[HSE06 with spin–orbit coupling] BaCdGe [P63/mmc], electrons: thermoelectric power at 600 K and a carrier density of 1e+18 cm⁻³ = 0 uV/K, thermoelectric power at 600 K and a carrier density of 1e+19 cm⁻³ = -5 uV/K, thermoelectric power at 600 K and a carrier density of 1e+20 cm⁻³ = -44 uV/K, thermoelectric power at 600 K and a carrier density of 1e+21 cm⁻³ = -82 uV/K
[r²SCAN+rVV10] defect chalcopyrite CdAl2Te4 [I-4]: volume per atom = 32 Å³ per atom
[r²SCAN] orthorhombic Ta5B6 [No. 65], B 1s XPS peak, reference: ZrB2, in space group 191: binding energy with respect to E_F = 188.44 eV, core-level shift = 0.54 eV, initial-state BE shift = 0.64 eV, final-state contribution to the core-level shift = -0.10 eV
[r²SCAN with spin–orbit coupling] monoclinic BaAu2(SO4)4 [No. 12], valence-band holes (remark: The holes are so heavy that they may hop rather than move in bands, which the calculation assumes): thermoelectric power at 900 K and a carrier density of 1e+18 cm⁻³ = 804 uV/K, thermoelectric power at 900 K and a carrier density of 1e+19 cm⁻³ = 606 uV/K, thermoelectric power at 900 K and a carrier density of 1e+20 cm⁻³ = 407 uV/K, thermoelectric power at 900 K and a carrier density of 1e+21 cm⁻³ = 203 uV/K